DFT results

* stannite-type copper magnesium tin sulfide: DD-r²SCANH with spin-orbit coupling bandgap difference (lowest direct − fundamental, DD-r2SCANH) 0.00 eV
* Al$_{35}$N$_{36}$Pt in P3m1, trigonal: DFT (r2SCAN) net spin moment 0.01 μB per atom